r2SCAN+rVV10 gives orthorhombic AlRuY (210) (Pnma) a work function Φ of 3.87 eV.
RPBE predicts that hexagonal ZnNdGe (101̄4) (P6₃/mmc) (remark: on (10−14), C next to Zn, O to Nd) has a RPBE activation energy for CO₂* dissociation of 0.61 eV.
r2SCAN gives rhombohedral Mo₁₆Hf₁₆C₃₁F (R3m) (nonmagnetic calculation) a ΔHf of -0.55 eV/atom.
r2SCAN predicts that rhombohedral Pb₈Te (R3̄m) has a ΔHf of 0.03 eV/atom.
r2SCAN for the defects, against the other code's G0W0 band edges gives cubic Ta₂Cd₂O₇ (Fd3̄m) a p-type pinning level above the G0W0 valence band edge of 1.96 eV and a depth of the n-type pinning level below the G₀W₀ quasiparticle CBM of -0.48 eV.
r2SCAN predicts that NaCaFeReO6 (P21) has a modulus of rigidity (G) of 79 GPa and a modulus of elasticity of 201 GPa.
r2SCAN predicts that tetragonal AuLuBa₂O₄ (201) (P4/mmm) (remark: may be polar) has a surface energy σ of 0.87 J/m².
HSE06 predicts that Rb2Hg3Br8 (C2/m) has a theoretical VBM–CBM gap of 3.48 eV.